## a-InGaZnO4 obtained at a quenching rate of 3 K ps⁻¹, In atom (neighbours O at 2.10, 2.12, 2.14, 2.16, 2.20 and 2.49 Å; nearest metal Ga at 3.34 Å; 2.63 Å from the defect) at interstitial H (charge +1; as a hydroxyl; nearest metals Zn at 2.4 Å, Zn at 2.5 Å, In at 2.6 Å, In at 2.8 Å and Ga at 3.3 Å)
LAK ΔSCF on r2SCAN geometries results
remark: not checked against measurements; a learned potential made the glass; without the cell's charged background, about 0.2 eV higher per unit of positive charge
In 3d binding energy relative to the average for indium in the defect-free film: 0.15 eV